Computed values

trigonal Ta₂WMoC₄ [#156] by SCAN => density of electronic states g(E) within roughly 0.2 eV on either side of the Fermi level 0.584 states/eV per atom